Computed values

Task: estimate the RPBE//rev-vdW-DF2 result for SiHI* -> SiI* + H* on RhSi(011) with the MnP structure, Si-terminated, in the b < a < c setting (remark: not checked against measurements).
Answer: reaction energy at infinite separation of the adsorbed species -0.13 eV

Q: What does rev-vdW-DF2 give for the reaction SiFCH3* → SiCH3* + F* on Si-terminated NbSi2(10-12) (remark: not checked against measurements)?
A: The reaction energy at infinite separation of the adsorbed species is -0.42 eV.

Q: What does optB88-vdW//rev-vdW-DF2 give for the elementary step IrH(PF₃)₂* + * → Ir(PF₃)₂* + H* on Ir(111) (remark: this method puts whole depositions too far uphill)?
A: The reaction energy at infinite separation of the adsorbed species is 0.00 eV.

Q: What does rev-vdW-DF2 give for the reaction cyclo[C(C(C)(CH3))CCC(CH2)CHCH]* → cyclo[C(C(C)(CH3))CCC(CH)CHCH]* + H* on Ru(0001) (remark: not checked against measurements)?
A: The reaction energy at infinite separation of the adsorbed species is 0.37 eV.

Q: What does optB88-vdW//rev-vdW-DF2 give for the reaction C2H2* → 2 CH* on Al/Rh-terminated RhAl(110) (remark: not checked against measurements)?
A: The reaction energy at infinite separation of the adsorbed species is 1.29 eV.

Task: estimate the rev-vdW-DF2 result for the surface step CoHCl* + H* → CoCl* + H₂* on the (0001) face of cobalt (remark: this method puts whole depositions too far uphill).
Answer: reaction energy at infinite separation of the adsorbed species 0.76 eV

Task: estimate the rev-vdW-DF2//r²SCAN+rVV10 result for the reaction [C2H5S]* + HfCl4 → Cl* + [C2H5S]HfCl3* at a full inhibitor layer of ethanethiol (bound by EtSH → C2H5S* + ½ H2; 6.1 per nm²), less one molecule per cell, on pristine W(110) (1.48 nm² cell) (remark: not checked against measurements; the separated products may be too high).
Answer: reaction energy to the fully separated products, referenced to the separated reactants 0.75 eV

Task: estimate the r²SCAN+rVV10//rev-vdW-DF2 result for the TiSi(210) surface reaction SiCl₂CH₃* → SiClCH₃* + Cl* (Si-terminated slab, cell edges b < c < a) (remark: not checked against measurements).
Answer: reaction energy at infinite separation of the adsorbed species 0.02 eV

Q: What does r²SCAN+rVV10 give for the reaction In-O + HF → In-F + H-O of one molecule with one In-O bond in amorphous-phase In₂O₃ (at one 2.08 Å bond picked for a low transition state, with the attacked In bonded to 5 O, and the leaving O to 3 In at angles of 118° and 119° to the bond) (remark: this method missed its lab check on reaction energies; a learned potential made the glass; other bonds change too; the search is unsure in glasses with a metal; the molecule falls apart with no barrier; the attacked bond doesn't fully break; the energy may include a settling of the glass)?
A: The reaction energy ΔE referenced to the isolated molecule and the bare glass, negative if favorable is -1.07 eV.

Q: What does rev-vdW-DF2//r²SCAN+rVV10 give for the reaction MoCl5 → MoCl4* + Cl* at a full inhibitor layer of acetylacetone (enol) (bound by Hacac + OH* → C5H7O2* + H2O; 3.1 per nm²), less one molecule per cell, on non-crystalline Ta₂O₅ with 4.7 surface OH groups per square nanometer (1.27 nm² cell) (remark: not checked against measurements; a product has no bond to the surface, and might desorb; one patch of a glass that a learned potential made; other bonds change too; the reference layer relaxed to a lower form; the slab has a lower form)?
A: The E(adsorbed products) − E(separated reactants) is -1.85 eV.

Q: What does r²SCAN+rVV10//rev-vdW-DF2 give for the bimolecular surface reaction of Al(CH₃)₃Cl and MoCl₄ adsorbates to Al(CH₃)₂Cl and Mo(CH₃)Cl₄ adsorbates on the (321) face of molybdenum (remark: this method puts whole depositions too far uphill)?
A: The reaction energy at infinite separation of the adsorbed species is -0.17 eV.

Q: What does rev-vdW-DF2 give for the reaction Ta(C2H5)F4* + H* → TaF4* + C2H6* on Al-terminated Al3Ta(110) (remark: this method puts whole depositions too far uphill)?
A: The reaction energy at infinite separation of the adsorbed species is -0.66 eV.

Task: estimate the rev-vdW-DF2 result for the elementary step CHCHCCH* + * → CHCHCC* + H* on Cu(111) (remark: not checked against measurements).
Answer: reaction energy at infinite separation of the adsorbed species 0.37 eV

Task: estimate the r²SCAN+rVV10//rev-vdW-DF2 result for the reaction AlH3(N(CH3)3)* → AlH3* + N(CH3)3* on Al-terminated γ-TiAl(110) (remark: this method puts whole depositions too far uphill; the slab's lower magnetic state isn't used).
Answer: reaction energy at infinite separation of the adsorbed species 0.30 eV

Task: estimate the optB88-vdW//r²SCAN+rVV10 result for the reaction BCl3 → BCl2* + Cl* on amorphous Al2O3 with 7.2 OH per nm² (1.11 nm² cell) (remark: not checked against measurements; one patch of a glass that a learned potential made; other bonds change too; the slab has a lower form).
Answer: E(adsorbed products) − E(separated reactants) -1.45 eV

Q: What does optB88-vdW//r²SCAN+rVV10 give for the reaction O-H* + Hf(NMe2)4 → O-Hf(NMe2)3* + HNMe2 (Hf(NMe2)4 = tetrakis(dimethylamido)hafnium) at a full inhibitor layer of pivalic acid (bound by tBuCOOH + OH* → C5H9O2* + H2O; 3.3 per nm²) on amorphous HfO2 with 6.7 OH per nm² (1.19 nm² cell) (remark: not checked against measurements; a surface atom is drawn up, over an unknown barrier; one patch of a glass that a learned potential made)?
A: The E(adsorbed products) − E(separated reactants) is 0.56 eV and the reaction energy to the fully separated products, referenced to the separated reactants is 0.76 eV.